Calculated properties

crystal, space group, case, theory, remark, result
AlCl2I on Al-terminated NiAl(100), -, -, detailed balance with unit sticking on r2SCAN+rVV10//rev-vdW-DF2, "the same calculation in rev-vdW-DF2 missed its lab check on binding energies; some starts fell apart, so it may be short-lived", log10 k_des (s⁻¹) at 200 °C -14.8; log10 k_des (s⁻¹) at 300 °C -9.3; log10 k_des (s⁻¹) at 400 °C -5.5
Ga on Hf's site near the interface of amorphous HfO2 on amorphous InGa3Zn2O8, -, "6.1 Å into the amorphous HfO2 from interface 1, at a site bonded to 7 O, Fermi level at the VBM of amorphous InGa3Zn2O8, against α-Ga and hcp Hf", HISS, one site in one model; includes a wider rearrangement of the stack; a hybrid's energy for a metal is a doubtful reference; not checked against measurements, "formation energy, charge state +2 3.40 eV; formation energy, charge state +1 5.31 eV"
Ta3N5, Cmcm, "Ir on Ta's site, on the 8f site with 6 N neighbours at a mean 2.09 Å", r2SCAN, the spin is unsure, Ir local moment for q = +5 (PAW sphere) 0.45 Bohr magnetons; Ir local moment for q = +4 (PAW sphere) 0.90 Bohr magnetons; Ir local moment for q = +3 (PAW sphere) 0.50 Bohr magnetons; Ir local moment for q = -1 (PAW sphere) 0.57 Bohr magnetons
vitreous MgAl2O4, -, one N2 molecule, rev-vdW-DF2 on r2SCAN+rVV10 geometries, "not checked against measurements; a learned potential made the glass; in some cells a lower path may be missing, or the gas is partly an ion, which semilocal DFT favours, or what the saddle joins is unconfirmed, or the top is approximate, as no saddle converged", "median diffusion activation energy ED (5 cells, maximum along the most favourable pathway through the glass, measured from the most stable site) 2.90 eV"
wurtzite BeO, P63mc, "interstitial H next to interstitial H, charge 0, C3v symmetry", HSE06 at r2SCAN's lattice, -, bond length r(H–H) in the defect center 0.708 angstrom
adsorbate-free Al(111), -, "reaction Et* + H* → C2H6 (ligand's removal by adsorbed hydrogen; following C2H6 → Et* + H*), 1.10 nm² cell", transition-state theory on RPBE//r2SCAN+rVV10, not checked against measurements, lg(k/s⁻¹) at 100 °C 1.9; lg(k/s⁻¹) at 200 °C 4.3; lg(k/s⁻¹) at 300 °C 5.9; lg(k/s⁻¹) at 400 °C 7.0
hafnium zirconate (HfZrO4), Pc, "magnesium–tantalum complex (Mg_Hf–Ta_Hf), polar orthorhombic phase, Hf and Zr in alternate (001) planes, charge -2, spin 1/2, about C1 symmetry, nucleus: Hf with 7 O at 2.04 to 2.27 Å, 3.8 Å from the atom with the most spin", HSE06, hardly checked against measurements for such a metal; the isotropic part lacks core polarization, hafnium-177 hyperfine interaction tensor eigenvalue closest to zero 1.67 MHz; ¹⁷⁷Hf principal hyperfine coupling constant (middle by magnitude) 1.84 MHz; principal component of A(¹⁷⁷Hf) with the largest absolute value 2.78 MHz
bare α-Al2O3(1-102), -, "C atom (bonded to 2 H, O and C) of intact adsorbed EtOH, coverage 0.82 per nm²", r2SCAN ΔSCF on r2SCAN+rVV10 geometries, not checked against measurements, "core-level C 1s binding-energy shift relative to C bonded to 2 H, O and C in gaseous EtOH 0.04 eV; initial-state part of the C 1s shift (relative to C bonded to 2 H, O and C in gaseous EtOH) 1.15 eV; final-state (screening) part of the C 1s shift (relative to C bonded to 2 H, O and C in gaseous EtOH) -1.11 eV"
gaseous Ru(allyl)I(CO), -, name: (allyl)(carbonyl)iodoruthenium, binary-encounter-Bethe (BEB) theory on G0W0 levels//ωB97X-D3(BJ), not checked against measurements, total electron-impact ionization cross section Q_ion(10 eV) 0.799 Å²; total electron-impact ionization cross section Q_ion(12 eV) 2.60 Å²; total electron-impact ionization cross section Q_ion(15 eV) 5.49 Å²; total electron-impact ionization cross section Q_ion(20 eV) 10.2 Å²; total electron-impact ionization cross section Q_ion(30 eV) 16.9 Å²; total electron-impact ionization cross section Q_ion(50 eV) 21.8 Å²
3C-SiC, F-43m, "interstitial Si, net spin 1 μB at charge +3 and 2 μB at charge +2", HSE06, the spin is unsure; depends on the cell's size, configuration-coordinate difference ΔQ between the q = +3 and q = +2 equilibrium geometries 0.33 amu^½ Å; largest atomic displacement between the +3 and +2 charge states 0.02 angstrom
monoclinic HfO2, P21/c, "Os on Hf's site, charge -3, spin 1/2, about C1 symmetry, nucleus: O with 1 Os at 1.97 Å and 2 Hf at 1.98 to 2.10 Å, 1.97 Å from the atom with the most spin", HSE06, this charge is never the stable one, integrated p spin density inside the atomic PAW sphere 0.040 electrons
pentatungsten trisilicide (W5Si3), I4/mcm, "W5Si3-type structure, in shear on (110) along [1-11], other stresses relaxed", r2SCAN, -, ρv² of the slowest elastic wave under 21% shear strain 25.5 GPa
a free-standing (111) film of 6 cation layers cut from monoclinic (P21/c) HfO2, -, "bare, doped with 1 La for Hf and 1 interstitial H per 49 Å² cell, dopants in the second cation layer", LDA on r2SCAN+rVV10 geometries, the same calculation in r2SCAN+rVV10 missed its lab check, energy change on moving La from the middle of the film to the given site (negative if favorable) -0.905 eV per La
"Si2Cl6 adsorbed on the I-precovered (4.8 nm⁻²), Si-terminated (112) surface of tetragonal MoSi2", -, 1.24 nm² cell, rev-vdW-DF2, -, net Bader charge of the adsorbate -0.03 e; Δφ on adsorption 0.01 eV; highest-frequency harmonic mode of the adsorbate 593 cm-1
amorphous gallium zinc oxide with an atomic Ga:Zn ratio of 5:1, -, "Ga atom (bonded to 5 O; to 4 O without the defect; 3.15 Å from the defect) at an O vacancy holding one H (charge +1; as H on metal; the missing O was bonded to 3 Ga; nearest metals Ga at 1.7 Å, Ga at 2.7 Å, Ga at 2.8 Å, Ga at 3.1 Å and Ga at 3.4 Å)", r2SCAN, such values missed their lab check; a learned potential made the glass, gallium-71 quadrupolar coupling C_Q -15.4 MHz; ηQ 0.61
W(110)-(2×1)-O with O in threefold hollows at half-monolayer coverage, -, "band of the W-O stretch of O bonded to Hf and two W (one mode per cell) at the reacting site after the step HfCl4 → HfCl3* + Cl*, 1.1 nm² cell", rev-vdW-DF2, the product may have lower forms, mean bond distance of the stretching bonds 2.167 angstrom
"SrO-terminated tetragonal SrTiO3 (001), originally clean, after adsorbing 7.4 HCl per square nanometre", -, 1.21 nm² cell, HSE06//r2SCAN+rVV10, "a rebuilt layer, which a real surface needn't reach", "vacuum potential energy step change from the unmodified surface, relative to the deep-slab potential 2.96 eV"
an extra Ag atom in amorphous Ga2O3, -, "charge +1, mean over cells' lowest sites", r2SCAN, a learned potential made the glass, QB(Ag) 0.66 e; M_tot 0.0 Bohr magnetons
amorphous SiO2 with 4.1 OH per nm², -, "band of the O-H stretch of hydrogen-bonded OH bonded to Si (one mode per cell) at the reacting site after the step O-H* + O-MoOCl3* → (O)2MoOCl2* + HCl (earlier: MoOCl4 binds at O-H and loses Cl as HCl), 1.5 nm² cell", r2SCAN+rVV10, "such values missed their lab check in r2SCAN+rVV10; one small patch, and a learned potential made the glass; the product may have lower forms; rough for a hydrogen-bonded group", anharmonic vibrational frequency in the Morse approximation 3309 cm-1
polar orthorhombic (Pca21) HfO2 with Y on 6.25% of the cation sites and Ta on 6.25% of the cation sites, -, "(001) film at -2% biaxial strain, one quasi-random Hf28Y2Ta2O64 cell, uniform polarization reversal through the tetragonal structure", r2SCAN+rVV10, not checked against measurements, ferroelectric switching barrier 75.2 meV per formula unit; energy difference between the reversed and initial states at fixed dopant positions -3.9 meV per formula unit; half of the polarisation reversal 2P_s along the c-axis 59.6 μC/cm2
gaseous Zr(NCO)(NMe2)3, -, name: tris(dimethylamido)(isocyanato)zirconium, binary-encounter-Bethe (BEB) theory on Hartree-Fock orbitals with an ωB97M-V threshold, not checked against measurements, total electron-impact ionization cross section Q_ion(10 eV) 1.01 Å²; total electron-impact ionization cross section Q_ion(12 eV) 2.19 Å²; total electron-impact ionization cross section Q_ion(15 eV) 4.62 Å²; total electron-impact ionization cross section Q_ion(20 eV) 10.7 Å²; total electron-impact ionization cross section Q_ion(30 eV) 20.5 Å²; total electron-impact ionization cross section Q_ion(50 eV) 29.1 Å²
F-exchanged Ge(100)-(2×1):Cl (one Cl per dimer atom) with 1.6 Cl per nm² converted to F, -, "reaction Cl(surface) + HF(g) → F(surface) + HCl(g), 1.28 nm² cell", HSE06//r2SCAN+rVV10, r2SCAN+rVV10 missed its lab check on metals, mean ΔE_rxn from zero up to this coverage 0.33 eV; mean energy of reaction for raising the coverage from 0.8 per nm² to this value 0.33 eV
reaction Rh(acac)3* → Rh(CH3C(O)CHC(CH2)O)(acac)2* + H* on Rh(211) precovered with 10.1 H per nm², -, "1.78 nm² cell, acac: acetylacetonate", harmonic transition-state theory on r2SCAN+rVV10//rev-vdW-DF2, "the same calculation in rev-vdW-DF2 missed its lab check on clean surfaces' barriers; any barrier to entering the layer is left out; the slab's lower magnetic state isn't used; may be too fast, as any rise to the separated fragments isn't counted", "log10(sr) at 300 °C, with sr the reactive sticking coefficient without blocking by the layer 0.0"
amorphous InGaZnO4 of low density (5.53 g/cm³), -, "O vacancy holding one H (charge 0; as H on metal; the missing O was bonded to 1 In and 2 Zn; nearest metals Zn at 1.5 Å, Zn at 2.2 Å, In at 2.3 Å, Ga at 3.0 Å and Zn at 3.4 Å)", HSE06 on r2SCAN geometries, not checked against measurements; a learned potential made the glass; it may ionize in a larger cell; this form is never the stable one in HSE06, "standard deviation of the full EPR spectrum due to In, Ga and H hyperfine splittings 64.0 mT; standard deviation σ of the entire In, Ga and H hyperfine pattern in ESR after removing the nucleus with the largest contribution 5.0 mT; spin participation ratio (as a fraction of a cell of about 170 atoms) 0.043"
zinc blende GeSi, -, "gallium–phosphorus complex (Ga_Si–P_Ge), an ordered alloy, charge 0, C3v symmetry, local vibrational mode: the 3rd highest of 4, mostly of atoms other than the defect's P, 2-fold degenerate, in a phonon gap", r2SCAN, -, mode KE fraction on one Ga (2.44 Å from defect P) 0.51; normalized kinetic energy distribution (KED) weight of the Ge atom contributing most to the mode out of 3 nearby 0.13; fractional contribution of a nearby germanium atom to the kinetic energy of the mode (2nd highest of 3 such contributions) 0.13; fraction of the mode's kinetic energy on a nearby Ge atom (3rd largest contribution among 3 such atoms) 0.13
fourth transition state in the aqueous oxidation of the In-P bond of In(OH)2(H2O)-PH2 (a cluster model of InP) by H2O2, -, "1 further explicit water, etchant at 1 mol/L, multistep oxidation; at this point: In-P breaks", ωB97M-V/SMD//B3LYP-D4, -, Wiberg bond index of the In–P bond to the leaving group 0.22; IAO charge on the central In atom 1.52 e; IAO charge on the leaving P 0.60 e
zinc-blende InP, F-43m, "In on P's site, net spin 3 μB at charge +1 and 2 μB at charge 0", DD-r2SCAN, "such barriers missed their lab check, and real ones can be far lower", "Marcus-theory energy barrier to electron capture, initial charge +1 0.27 eV; ΔEb for hole capture, q = 0 (classical, from potential energy curves along the configuration coordinate) 0.28 eV; non-radiative hole-capture barrier by Marcus theory, starting from charge state 0 0.18 eV"
the reaction H2O2* → 2 OH* on Ir(111) precovered with 2.9 CH2CHCH2 per nm², -, 1.03 nm² cell, harmonic transition-state theory on r2SCAN+rVV10//rev-vdW-DF2, the same calculation in rev-vdW-DF2 missed its lab check on clean surfaces' barriers, "log10 of the forward rate constant in s⁻¹ at 200 °C 12.2; log10 of the forward rate constant in s⁻¹ at 300 °C 12.2; log10 of the forward rate constant in s⁻¹ at 400 °C 12.3; log₁₀(k_−1/s⁻¹), reverse step, per site with θ = 1 for each reacting adsorbate, T = 300 °C -12.5"
"clean Si(001)-(2×1) surface, εxx = εyy = −3.0%", -, "reaction As (adatom) + Si (top layer) → As (top layer) + Si (adatom) (an adatom's exchange into the top layer), 2.22 nm² cell", RPBE//r2SCAN+rVV10, not checked against measurements; a bare dimer is flat rather than buckled in some state, "energy barrier from a local minimum to a saddle point, largest along the path 1.01 eV; E_rev‡, largest minimum-to-saddle rise 1.07 eV"
amorphous indium zinc oxide with an atomic In:Zn ratio of 1:3, -, "O atom (bonded to 1 In and 3 Zn at 1.94 to 2.24 Å), defect-free, quenched sample 5", LAK on r2SCAN geometries, such values missed their lab check; a learned potential made the glass, ¹⁷O quadrupole coupling C_Q (eQV_zz/h) -2.43 MHz
amorphous In-Ga oxide (In:Ga = 1:1), -, "O atom (bonded to 1 In and 2 Ga at 1.81 to 2.21 Å), defect-free, quenched sample 8", LAK on r2SCAN geometries, such values missed their lab check; a learned potential made the glass, ¹⁷O quadrupole coupling C_Q (eQV_zz/h) 5.46 MHz
amorphous indium gallium zinc oxide with an atomic ratio of In:Ga:Zn = 1:1:2, -, "O atom (bonded to 2 Ga and 1 Zn; 3.51 Å from the defect) at an O vacancy (charge +2; the missing O was bonded to 1 Ga and 2 Zn; nearest metals Zn at 2.4 Å, Zn at 2.5 Å, Ga at 3.0 Å, Zn at 3.1 Å and Ga at 3.3 Å)", r2SCAN, "not checked against measurements; a learned potential made the glass; without the cell's charged background, about 0.2 eV higher per unit of positive charge; with the core hole its sign may differ", initial-state contribution to the O 1s binding energy shift from the average over O atoms in the defect-free film 0.24 eV; initial-state oxygen 1s core-electron binding energy minus that of the same atom without the defect -0.09 eV